Calculated properties

When Ba$_2$AsTaO$_6$ (Fm-3m) is calculated with DFT-HSE06, the average volume per atom is 14.1 Å3/atom. We ran DFT-HSE06 on Al$_3$InP$_3$Sb (P3m1) and found that its elastic constant C$_{13}$ is 37.46 GPa, its elastic constant C$_{33}$ is 154.8 GPa, its elastic constant C$_{44}$ is 32.61 GPa, its polycrystalline Poisson's ratio ν (Hill average) is 0.271, its Vickers hardness H$_V$ from an empirical formula is 6.026 GPa and its polycrystalline longitudinal sound velocity is 5.955 km s⁻¹. When AuCuY$_2$ (Fm-3m) is calculated with DFT-PBEsol, the heat of formation is -0.55 eV/atom. When Na2SrS2 (P-3m1) is calculated with PET-MAD-S 1.6 (machine-learned potential), the elastic constant C$_{44}$ is 27.45 GPa, the polycrystalline Poisson's ratio ν (Hill average) is 0.244, the polycrystalline longitudinal sound velocity is 5.239 km s⁻¹, the isotropic aggregate V$_S$ is 3.050 km s⁻¹ and the elastic Debye temperature θ$_D$ is 346.9 K. When BiAcRb$_2$S$_4$ (P2/m) (at 4 gigapascals) is calculated with PET-OMat-S (machine-learned potential), the average volume per atom is 28.6 Å3/atom. We ran HSE12 on As$_2$S$_3$ (Pnma) (in the unit cell of Sb$_2$S$_3$) and found that its calculated energy gap is 1.65 eV. In experiments on unstrained As2S3 (amorphous), the optical gap is 2.32 eV (298 K, Tauc gap). We ran r²SCAN-L on B2 RhAl (Pm-3m) (-1% biaxial strain in the (110) plane) and found that its density of states within about 0.2 eV of the Fermi energy is 0.298 states/eV per atom, its mean Fermi velocity ⟨v$_F$⟩ is 5.350 10⁵ m/s, its ΔE vs. the undeformed cell is 3.337 meV/atom and its mean in-plane normal stress in the tension-positive convention is -3.962 GPa. When BaTaNO2 (P4mm) is calculated with DFT-PBEsol (remark: without LO-TO splitting), the highest-frequency Γ mode without LO–TO splitting is 674 cm^-1. When AsSO$_3$F (P2$_1$/m) is calculated with DFT (LDA), the calculated direct band gap is 3.407 eV. We ran DFT-r2SCAN on YKSTe (R3m) and found that its calculated density is 3.922 g/cc, its mean nearest-neighbour (NN) spacing is 2.988 Å, its lattice parameter a is 4.248 Å, its unit cell dimension c is 23.38 Å and its average distance from the K site to its 6 nearest neighbors is 3.357 Å. When Ag2ZnGeSe2S2 (C2) is calculated with DFT-r2SCAN, the average volume per atom is 23.0 Å3/atom. When NbZrSb (I4/mmm) (under biaxial strain of +1% in the (100) plane) is calculated with DFT-PBEsol, the average volume per atom is 20.7 Å3/atom. We ran PET-OMat-S (machine-learned potential) on Y$_2$SbSe (R-3m) and found that its frequency of the lowest Γ-point optical mode (negative values denote imaginary frequencies) is 117.0 cm^-1. When GaIn$_3$P$_2$Sb$_2$ (C2) (under biaxial strain of +1% in the (100) plane) is calculated with MACE-MPA-0 (machine-learned potential) (remark: without LO-TO splitting), the highest-frequency Γ mode without LO–TO splitting is 312 cm^-1. When AlIn$_7$P$_8$ (F-43m) is calculated with DFT-r2SCAN, the frequency of the lowest Γ-point optical mode (negative values denote imaginary frequencies) is 55.34 cm^-1, the directionally averaged lattice thermal conductivity κ$_L$ at 300 K is 37.44 W m⁻¹ K⁻¹ and the isotopically pure lattice thermal conductivity κ$_{pure}$ at 300 K, averaged over x, y and z is 37.72 W m⁻¹ K⁻¹. We ran vdW-DF-cx on chalcopyrite CuGaSe2 (I-42d) (at 2 GPa) and found that its calculated direct band gap is 0.447 eV. As measured, CuGaSe2 (chalcopyrite, I-42d) at ambient pressure has a band gap of 1.67 eV. When SnNa$_2$BaS$_2$Se$_2$ (C2) is calculated with DFT-PBEsol, the average distance from the Na site to its 5 nearest neighbors is 3.007 Å. We ran DFT-HSE06 on Ga$_3$Ag (P4/mmm) and found that its density of states within about 0.2 eV of the Fermi energy is 0.294 states/eV per atom, its VRH shear modulus G is 11.45 GPa, its VRH-averaged elastic modulus E is 32.42 GPa, its elastic constant C$_{11}$ is 101.7 GPa, its elastic constant C$_{12}$ is 36.65 GPa and its elastic constant C$_{13}$ is 47.34 GPa. When In$_2$NAs (R3m) is calculated with DFT-r2SCAN (remark: doubtful), the basal-plane ρ$_e$-ph at 300 K is 61.97 micro-ohm cm, the ρ$_{ph}$(300 K) along c is 121.1 micro-ohm cm, the λ$_{ep}$ is 0.253 and the electronic MFP λ$_e$ (T = 300 K) is 10.24 nm. We ran DFT-r2SCAN on rock-salt GaN and found that its highest phonon frequency at q = 0 for the cell used in the calculation is 264.2 cm^-1. We ran DFT-r2SCAN on Ba$_4$SeTe$_3$ (Cmmm) (under biaxial strain of -1.6% in the (001) plane) and found that its average volume per atom is 41.3 Å3/atom. We ran rVV10 on ZrSn$_2$Se$_6$ (R-3) (under biaxial strain of -2.4% in the (0001) plane) and found that its average volume per atom is 26.5 Å3/atom. We ran DFT-r2SCAN on Ag$_2$GeO$_3$ (Cc) and found that its frequency of the lowest Γ-point optical mode (negative values denote imaginary frequencies) is 19.33 cm^-1. We ran DFT-PBEsol on WNbCN (Pm) (remark: doubtful) and found that its λ$_{ep}$ is 0.114 and its electronic MFP λ$_e$ (T = 300 K) is 22.65 nm.